Q: What does r²SCAN give for Sc2SeS2 (space group Immm) (calculated at 600 K)?
A: The lattice thermal conductivity within one 100 nm grain (a) is 3.9 W/(m K), the lattice thermal conductivity within one 100 nm grain (b) is 3.2 W/(m K) and the lattice thermal conductivity within one 100 nm grain (c) is 2.0 W/(m K).

Q: What does r²SCAN give for KLiSO4 (space group P63)?
A: The largest shear thickness coupling k2 is 1.8 %, the largest clamped film e31f is 0.17 C/m² and the largest harvesting figure is 0.65 GPa.

Q: What does r²SCAN give for Ga2AlN3 (space group Imm2)?
A: The strongest Raman line is 673 cm-1, the strongest Raman line percent of area is 26, the strongest Raman line efficiency is 30 ×10⁻⁹ per cm per sr, the total Raman efficiency is 120 ×10⁻⁹ per cm per sr and the mean electronic permittivity is 5.00.

Task: estimate the r²SCAN result for TiB (space group Pnma) (at 300 K).
Answer: median free path (heat carriers) 250 nm, median speed (heat carriers) 5.9 km/s and median lifetime (heat carriers) 45 ps

Task: estimate the r²SCAN result for ErPdSb (space group F-43m).
Answer: highest polar longitudinal frequency 156 cm-1

Task: estimate the HSE06+SOC result for CB electrons in YSc(AsO4)2 (space group I-4m2).
Answer: Seebeck coefficient at 300 K (doping 1e+18 per cm³) -412 μV/K, Seebeck coefficient at 300 K (doping 1e+19 per cm³) -221 μV/K, Seebeck coefficient at 300 K (doping 1e+20 per cm³) -78 μV/K and Seebeck coefficient at 300 K (doping 1e+21 per cm³) -43 μV/K

Task: estimate the r²SCAN result for KH3PO3F (space group P21/c).
Answer: electron Frohlich coupling 7.39, hole Frohlich coupling 15.9 and mean longitudinal polar phonon 57 meV

Task: estimate the r2SCAN+SOC result for CB electrons in Sc2Ir5SiB2 (space group P4/mbm) (remark: The undoped crystal's own electrons and holes change the coefficient by 10 μV/K or more up to 10²¹ per cm³ at 300 K, up to 10²¹ at 600 K and up to 10²¹ at 900 K, and the second set's often at heavier doping and lower temperature too. Those values hang on the overlap, and on giving electrons and holes the same relaxation time. r2SCAN can close a real gap. HSE06 gives these bands no gap).
Answer: Seebeck coefficient at 300 K (doping 1e+18 per cm³) -20 μV/K, Seebeck coefficient at 300 K (doping 1e+19 per cm³) -20 μV/K, Seebeck coefficient at 300 K (doping 1e+20 per cm³) -19 μV/K and Seebeck coefficient at 300 K (doping 1e+21 per cm³) -13 μV/K